Computed values

[ωB97X-D3(BJ)] transition state of the gas-phase reaction Hf(CH3O)3Cp + SiF(OH)(OSiH3)2 → Hf(OSiF(OSiH3)2)(CH3O)3 + CpH, singlet path; second reactant: a molecular model of a silanol beside a fluoride; surface modeled: silica: magnitude of ν_imag = 1240 cm⁻¹, Hirshfeld charge of the first reactant fragment = 0.09 e
[binary-encounter-Bethe (BEB) theory on Hartree-Fock orbitals with an ωB97M-V threshold] gaseous SnH2Cl, name: chlorodihydridotin (remark: not checked against measurements): Maxwellian-averaged ionization rate coefficient at an electron temperature of 2 eV = 3.2e-16 m³/s, Maxwellian-averaged ionization rate coefficient at an electron temperature of 3 eV = 2.3e-15 m³/s, Maxwellian-averaged ionization rate coefficient at an electron temperature of 5 eV = 1.4e-14 m³/s, Maxwellian-averaged ionization rate coefficient at an electron temperature of 10 eV = 6.6e-14 m³/s
[transition-state theory on ωB97M(2)//PBE0-D3(BJ)] gas-phase reaction BiH2(NMe2) → BiH3 + MeN=CH2 (remark: not checked against measurements): log10(k∞/s⁻¹) at 200 °C = -16.8, log10(k∞/s⁻¹) at 300 °C = -11.5, log10(k∞/s⁻¹) at 400 °C = -7.8
[rev-vdW-DF2] bare Ru(0001), ordered monolayer of the alkyne C6H10 (R-C≡CH → RCC* + ½ H2, R = butyl), 4.54 molecules per nm², 2 per cell (remark: not checked against measurements): energy change per molecule on reaction of the gas with the uncoated surface (negative if energy is released) = -2.73 eV, monolayer formation energy per unit area from the uncoated surface and the gas (negative if favourable) = -12.4 eV/nm², bare-surface work function Φ_0 = 5.33 eV
[scalar-relativistic Hartree-Fock] neutral H atom interacting with a neutral Mn atom in vacuum, energies in the center-of-mass system, classical scattering by the repulsive branch of the lowest state identified (remark: not checked against measurements): σ_m at 100 eV = 0.780 Å², σ_m at 300 eV = 0.355 Å², σ_m at 1000 eV = 0.119 Å², σ_m at 3000 eV = 0.0336 Å²
[rev-vdW-DF2] cleavage of hydrogen from surface-bound CH2NH2, with CH2NH and H both staying adsorbed, on θ-CuAl2(001) terminated by aluminum (remark: not checked against measurements): reaction energy E_rxn, non-interacting separate adsorbates = -0.52 eV
[transition-state theory on ωB97M-V//r2SCAN+rVV10] amorphous SiO2 with 4.1 OH/nm², reaction [C11H19O2]* + HfCp(NMe2)3 → NMe2* + [C11H19O2]Hf(C5H5)(NMe2)2* (HfCp(NMe2)3 = (cyclopentadienyl)tris(dimethylamido)hafnium) at a full inhibitor layer of 2,2,6,6-tetramethyl-3,5-heptanedione (enol) (bound by Hthd + OH* → C11H19O2* + H2O; 1.4 per nm²), less one molecule per cell,, lateral cell area 1.45 nm², under 10 Pa of gas (remark: not checked against measurements; an unconfirmed saddle; one patch of a glass that a learned potential made; the slab has a lower form; with estimated vibrations): log10(k/s⁻¹) from the adsorbed state at 250 °C = -16.1
[ωB97M-V/SMD//B3LYP-D4 with 12 explicit outer waters plus a DLPNO-CCSD(T) correction found without them] aqueous equilibrium [Sc(H2O)7]³⁺ + NH3 ⇌ [Sc(NH3)(H2O)7]³⁺ (remark: the same calculation in ωB97M-V/SMD missed its lab check; the method's mean absolute error on like measurements is 2.3 log units): log10 of the association constant at 25 °C = 1.5
[r2SCAN-D4/SMD//B3LYP-D4] reaction in which H2SO5 oxidizes the Si-Si bond of the silicon model cluster Si(SiH3)F2-SiH3 in water, 3 extra explicit H2O, preassociated etchant at 1 mol/L, multistep oxidation (remark: this method missed its lab check; the change with temperature is unreliable): per-bond log10 TST rate (rate in s⁻¹) for 1 M preassociated etchant at T = 80 °C = 3.5, per-bond log10 TST rate (rate in s⁻¹) for 1 M preassociated etchant at T = 130 °C = 3.5
[hybrid DFT (HSE06)] zinc blende GaSb (space group F-43m, No. 216), Ta replacing Ga: only thermodynamically stable charge state = 0.00 e
[r2SCAN-D4//ωB97X-D3(BJ)] dissociative ionization of gaseous CFBr2I into CFBrI + Br⁺ + 2 e⁻ by electron impact: reaction threshold energy from thermochemistry at 0 K = 14.15 eV
[r2SCAN+rVV10] a-HfAl2O5, reaction Al-O + NH3 → Al-NH2 + H-O of one molecule with one Al-O bond, reaction at Al in 4-fold O coordination, cleaving a representative 1.79 Å bond to O that is linked to 1 Al and 2 Hf at 120° and 128° to the cleaved bond (remark: this method missed its lab check on reaction energies; a learned potential made the glass; other bonds change too; the search is unsure in glasses with a metal; the attacked bond doesn't fully break): energy of the product minus that of the free molecule plus the empty glass = 1.50 eV
[RPBE//rev-vdW-DF2] Ni(iPr-dad) adsorbed on Ni-terminated δ-Ni2Si(100) (axes b < a < c), iPr-dad: 1,4-diisopropyl-1,4-diazabutadiene (remark: the same calculation in rev-vdW-DF2 missed its lab check): formation energy (reference phases: Ni(s), CH4(g), NH3(g), H2(g)) = 8.97 eV
[transition-state theory on HSE06-D3(BJ)//r2SCAN+rVV10] a-Si3N4 with 4.3 NH2/nm² and 4.3 NH/nm², reaction N-H* + Ru(tmm)(CO)3 → N-Ru(CO)3(tmm·H)* (Ru(tmm)(CO)3 = tricarbonyl(trimethylenemethane)ruthenium) at a full inhibitor layer of benzotriazole (bound by benzotriazole + NH2* → C6H4N3* + NH3; 3.4 per nm²), less one molecule per cell,, lateral cell area 1.16 nm², under 10 Pa of gas (remark: not checked against measurements; from a constrained structure, not a true saddle; its edge-sharing tetrahedra may be unusually reactive; one patch of a glass that a learned potential made; the slab has a lower form; the true top may be higher; with estimated vibrations): log10(k/s⁻¹) from the adsorbed state at 250 °C = -1.0
[one-shot HSE06 on r2SCAN+rVV10 orbitals and geometries] free-standing α-Al2O3(01-12) thin film (corundum, R-3c, 8 cation layers), top and bottom surfaces each with 1 additional O bonded as peroxide per 24 Å² in-plane cell, indices in the 4.8 × 4.8 × 13.0 Å basis (remark: this method missed its lab check; the k-mesh can miss a band edge): bulk-referenced ionization potential (average of the two surfaces) = 9.57 eV
[CCSD(T)//ωB97X-D3(BJ)] gas-phase dissociative electron attachment e⁻ + SiH2(iPr) → SiH(iPr) + H⁻ (remark: not checked against measurements): reaction threshold energy from thermochemistry at 0 K = 2.16 eV
[PBEsol at r2SCAN's lattice] InGaZnO4 (space group P2/m, No. 10), Li replacing Zn next to N replacing O, Ga and Zn ordered in rows, charge +3, C1 symmetry, local vibrational mode: the 2nd highest of 3 found about its light atoms, an asymmetric O-N-O stretch (remark: its lab check passed, but had no case like this; further local modes may be missing): vibrational frequency in the harmonic approximation = 871 cm⁻¹
[rev-vdW-DF2] unmodified cobalt (0001), ordered monolayer of the sulfonic acid C12H26O3S (R-SO3H → RSO3* + ½ H2, R = dodecyl) (remark: this kind of calculation missed its lab check): molecular areal density of lowest energy per molecule (candidates 3.17, 3.81 and 4.76) = 4.76 molecules/nm²
[rev-vdW-DF2] Ti on Mo's site in free-standing monolayer 2H-MoS2 (remark: such values missed their lab check): (+/0) level relative to the valence band maximum = -0.22 eV, (+/0) level's depth below the conduction band minimum = 1.95 eV, position of the +1/0 defect transition level relative to E_vac = -6.38 eV, (0/-) level relative to the valence band maximum = 0.66 eV, (0/-) level's depth below the conduction band minimum = 1.06 eV, position of the 0/-1 defect transition level relative to E_vac = -5.50 eV
[DFT (r2SCAN)] Sn substituting for Al at the Σ5 (310)[001] symmetric tilt grain boundary in CsCl-type RuAl, substituting for Al 2.5 Å from the boundary plane, one solute atom per 0.84 nm² (remark: not checked against measurements): segregation energy relative to a substitutional site in bulk RuAl (negative = favorable segregation) = 0.18 eV
[r2SCAN+rVV10] AsH3 adsorbed on Si(100)-(2×1) with one NH2 and one H per dimer, all NH2 on the same side of the row, intact molecule, surface coverage 0.85 nm^-2: net QTAIM charge of the adsorbate = 0.01 e, E_vac(after adsorption) − E_vac(before adsorption) = 0.00 eV
[DFT-PBEsol] hydroxylated monoclinic HfO2(-111) with terminal and bridging OH densities of 2.3 and 2.3 nm⁻² respectively, band of the torsion of OH bonded to Hf (mixed with the Hf-O stretch of OH bonded to Hf; one mode per cell) at the reacting site before the step OH* + aniline → NHPh* + H2O, A_cell = 1.3 nm² (remark: not checked against measurements): infrared band strength per cell for out-of-plane polarisation = 39 km/mol
[rev-vdW-DF2//r2SCAN+rVV10] initially bare monoclinic ZrO2(-111), after replacing 0.8 O per nm² by S, reaction O(surface) + 1/2 S2(g) → S(surface) + 1/2 O2(g), 1.33 nm² cell (remark: not checked against measurements): average reaction energy from zero to this coverage = 1.30 eV
[rev-vdW-DF2//r2SCAN+rVV10] GaN (000-1) face covered with adsorbed hydrogen, neutral Al atom on Ga's site, three out of four top-layer atoms carry H, 1.05 nm² simulation cell (remark: r2SCAN+rVV10 missed its lab check): 6th-to-2nd-layer segregation energy, negative when segregation is favoured = -0.01 eV, energy of the atom in the fourth layer relative to the sixth layer = 0.00 eV